Crystal & System & Theory & Remark & Zr 3d5/2 XPS peak position on a binding-energy scale zeroed at the adsorbate-free surface's vacuum level and calibrated with one measured line [eV] \\
\hline
OH-terminated m-ZrO$_{2}$($\bar{1}$11) (4.5 bridging OH nm⁻²) & surface Zr atom (bonded to 7 O, and to N of the adsorbate; 1.2 Å below the adsorbate-free surface's top heavy atom) beside the adsorbed product of the step O-H* + SiH2(NEt2)2 → O-SiH2(NEt2)* + HNEt2, coverage 0.75 per nm² & PBEsol ΔSCF on r²SCAN+rVV10 geometries & its lab check passed, but had no case like this; its calibration, in a metal, may not carry over; the product may have lower forms; less sure for a transition metal in a compound & 186.14 \\